{"formula": "CoRu2Au", "sg": "P4/mmm", "xc": "r2SCAN-L", "remark": "doubtful", "atomic volume [Å3/atom]": 14.1}
{"formula": "tetragonal ordered Mg₀.₅Zn₀.₅Se₀.₂₅Te₀.₇₅", "sg": "P4̄m2, #115", "xc": "AM05", "remark": "doubtful: it includes the strain energy of another functional's geometry", "enthalpy of formation [eV per atom]": -0.58}
{"formula": "tetragonal VIr₄Fe₃", "sg": "I4/mmm, #139", "xc": "BLYP", "remark": "not the ground state; doubtful: it includes the strain energy of another functional's geometry", "enthalpy of formation [eV per atom]": -0.18}
{"formula": "BaLuP2O8", "sg": "P-3m1", "case": "+1% biaxial strain in the (0001) plane", "xc": "HSE", "atomic volume [Å3/atom]": 16.0}
{"formula": "triclinic Pb₅GeO₈", "sg": "P1̄, #2", "case": "+1% (001) biaxial strain", "xc": "rev-vdW-DF2", "calculated band gap [eV]": 2.02}
{"formula": "ZrIr2Co", "sg": "P4/mmm", "xc": "r²SCAN", "mean density of states in a window of roughly ±0.2 eV centred on E_F [states/eV per atom]": 0.796, "mean magnitude of the group velocity on the Fermi surface [10⁵ m/s]": 4.203}
{"formula": "monoclinic K₂OsO₂F₄", "sg": "C2/m, #12", "xc": "MACE-MPA-0 (machine-learned potential)", "arithmetic mean of the Voigt and Reuss shear moduli [GPa]": 8.64, "isotropic Young's modulus in the Voigt–Reuss–Hill (VRH) scheme [GPa]": 22.22, "Poisson's ratio (Hill)": 0.286, "polycrystalline P-wave velocity [km/s]": 2.637, "polycrystalline transverse sound velocity [km/s]": 1.444, "Debye temperature (elastic) [K]": 187.3}
{"formula": "trigonal VNb₂CN₂", "sg": "P3̄m1, #164", "xc": "r²SCAN", "remark": "doubtful: a missing or small moment may come from starting with too little spin, or none", "enthalpy of formation [eV per atom]": -0.99}
{"formula": "cubic Nb₃Se", "sg": "Pm3̄n, #223", "xc": "GGA-PBEsol", "Poisson's ratio (Hill)": 0.300, "polycrystalline P-wave velocity [km/s]": 5.681, "polycrystalline transverse sound velocity [km/s]": 3.035, "Debye temperature (elastic) [K]": 396.3}
{"formula": "trigonal Cd₃SSe₂", "sg": "P3m1, #156", "case": "+2.4% strain applied along the [0001] axis", "xc": "Stillinger-Weber (force field)", "ΔE vs. the undeformed cell [meV atom⁻¹]": 4.493, "uniaxial stress σ (positive in tension) [GPa]": 2.248}
{"formula": "trigonal VMo₂Si₃C₆", "sg": "P3m1, #156", "case": "+1% strain applied along the [11̄00] axis", "xc": "HSE", "calculated band gap [eV]": 0.00}
{"formula": "monoclinic AuCl₃", "sg": "P2₁/c, #14", "case": "+3% (001) biaxial strain", "xc": "DFT-LDA", "hole conductivity effective mass (directional harmonic mean) [m₀]": 2.091}
{"formula": "rhombohedral Al₃B₄N₄P₃", "sg": "R3m, #160", "xc": "r2SCAN+rVV10", "enthalpy of formation [eV per atom]": -0.60}
{"formula": "HfSn₂S₆", "case": "two-dimensional structure, isotropic in-plane strain of +4.8%", "xc": "r²SCAN", "CBM effective mass [m₀]": 1.08}
{"formula": "orthorhombic MnFeCo₃Ni₃", "sg": "Cccm, #66", "case": "-1% (001) biaxial strain", "xc": "GGA-PBEsol", "calculated band gap [eV]": 0.00}
{"formula": "tetragonal Pt₂B", "sg": "P4/mmm, #123", "xc": "RPA@PBEsol", "remark": "doubtful: it includes the strain energy of another functional's geometry", "enthalpy of formation [eV per atom]": -0.07}